DFT results

compound & space group & case & functional & remark & result \\
\hline
Cu₂CaGeTe₄ & I4̄2m & under 4 GPa & DFT (PBEsol) & - & theoretical band gap 0.00 eV \\
SnSi2O6 & C2 & -0.75% biaxial strain in the (001) plane & DFT (PBEsol) & - & theoretical band gap 3.32 eV \\
MnP-type FeP & Pnma & +1% biaxial strain in the (001) plane & DFT (PBEsol) & not the ground state & net magnetic moment 0.19 μB per atom \\
ordered AlSe₀.₈₇₅S₀.₁₂₅ & Pm & - & r2SCAN+D3(BJ) & - & mean distance from the Al site to its 4 nearest neighbours 2.461 Å \\
La₃Mn₅SnO₁₄ & P321 & - & PBE+U & - & formation energy -2.51 eV per atom \\
Ag₂As₂S₃Te₃ & Cm & - & DFT (PBE) & - & density of states within about 0.2 eV of the Fermi level 0.359 states/eV per atom \\
SrCa6Sn & P4/mmm & - & SCAN & doubtful: the k-mesh, or the interpolation on it, may be too coarse & density of states within about 0.2 eV of the Fermi level 0.757 states/eV per atom \\
LiAlSn₂O₆ & R3 & +1.2% (0001) biaxial strain & DFT (PBEsol) & - & energy relative to the unstrained cell 2.981 meV/atom; mean in-plane stress, positive in tension 4.065 GPa \\
NaV3Fe2O8 & R3m & - & PBE+U & - & net magnetic moment 0.43 μB per atom \\
BiInSe₃ & - & 2D form, +1.2% in-plane uniaxial strain perpendicular to the shortest lattice vector & DFT (PBE) & - & theoretical band gap 0.73 eV \\
In₂Ga₆Te₃Se₅ & P3m1 & - & PBE+D3(BJ) & - & volume 27.7 Å³ per atom \\
GdN & Fm-3m & +1% biaxial strain in the (110) plane, other dimensions held & PET-OMat-S (machine-learned potential) & - & energy relative to the unstrained cell 3.330 meV/atom; mean in-plane stress, positive in tension 3.358 GPa \\